DFT results

Within r²SCAN, Ti2AuSi2 (space group P4/mbm) is found to have a Si–Si nearest-neighbor distance of 2.30 Å, a NN Au–Si separation of 2.53 Å and a NN Ti–Si separation of 2.59 Å.